First-principles data

Q: What does r2SCAN+rVV10 give for VTeO4F (#4)?
A: The K0 is 30 GPa.

Task: estimate the HSE06 result for Ta2CdHgO7 (#74).
Answer: magnetization M 0.00 μB per atom

Q: What does r2SCAN give for Pt4NiCo (#156)?
A: The V/N is 14.1 Å³ per atom.

Q: What does r2SCAN give for OsTaHf2 (#225)?
A: The magnetization M is 0.00 μB per atom.

Task: estimate the r2SCAN+U result for lanthanum nickel manganese oxide (#14).
Answer: computed direct band gap 2.36 eV

Q: What does r2SCAN+rVV10 give for tin sesquiselenide (#62)?
A: The V/N is 27.9 Å³ per atom.

Q: What does r2SCAN give for Ta2PtAl3 (P63/mmc)?
A: The rms Fermi velocity is 4.46 10⁵ m/s, the ħω_p,a is 2.51 eV, the b-axis plasma energy ħω_p is 2.51 eV and the c-axis plasma frequency is 3.90 eV.

Task: estimate the r2SCAN result for Nb4Mo7Au6Si20 (I4/mmm).
Answer: magnetization M 0.00 μB per atom

Task: estimate the r2SCAN result for Ti3WC4 (R-3m).
Answer: K0 297 GPa

Q: What does r2SCAN give for IrLaSe3 (#62)?
A: The K0 is 88 GPa.

Q: What does r2SCAN give for Sn9Cd11Li18SbHS39(001) surface (#1)?
A: The surface energy is 0.49 J m-2.

Task: estimate the r2SCAN result for MoLaB4 (#55).
Answer: K0 195 GPa

Task: estimate the r2SCAN+rVV10 result for the (001) surface of SrCu2GeS4 (I-42m).
Answer: valence band maximum below the vacuum level 5.30 eV

Task: estimate the r2SCAN result for Ni7Zn3 (Cmmm).
Answer: K0 187 GPa

Q: What does HSE06+D3 give for SbAsTe2S (P21/c)?
A: The computed energy gap is 0.64 eV.

Task: estimate the r2SCAN result for Mo7TaGe4Si12(001) surface (#139).
Answer: surface energy 1.98 J m-2